{"formula": "perovskite SrTiO3 with 4 Bi for Sr and 4 Sc for Ti in 8 formula units", "case": "one quasi-random cell, stress-free, space group Cc", "xc": "r2SCAN+rVV10", "remark": "not checked against measurements", "average Sc–ligand bond length [Å]": 2.084, "smallest nearest-neighbor distance around Sc [Å]": 2.023, "CN_eff(Sc)": 5.8, "largest deviation of Sc from its ideal lattice site [Å]": 0.24, "largest deviation of O from its ideal lattice site [Å]": 0.59}
{"formula": "Ruddlesden-Popper Sr5Ti4O13 with 2 La for Sr and 2 Sc for Ti in 2 formula units", "case": "lowest arrangement found, stress-free, space group P-1", "xc": "r2SCAN+rVV10", "remark": "not checked against measurements", "average Sc–ligand bond length [Å]": 2.065, "smallest nearest-neighbor distance around Sc [Å]": 2.043, "CN_eff(Sc)": 6, "largest deviation of Sc from its ideal lattice site [Å]": 0.06, "largest deviation of O from its ideal lattice site [Å]": 0.45}